Simulation summary

[HSE06] Ga vacancy near the Al2O3/Ga-terminated GaAs(001) interface, 3.2 Å deep in GaAs, measured from interface 1 (upper cation-terminated (001) face of GaAs against Al2O3), 4 As neighbours (remark: one site in one model; a metastable level; includes a wider rearrangement of the stack; the defect moves or rebonds away from this site; not converged with the cell's size; this method missed its lab check; includes rebonding): ε_vert(+2→+1) − E_VBM(GaAs) = 0.77 eV, lattice relaxation energy following the vertical +2 → +1 transition = 0.64 eV, ΔQ = (Σ m_i ΔR_i²)^½ between charge states +2 and +1 = 10.4 amu^½ Å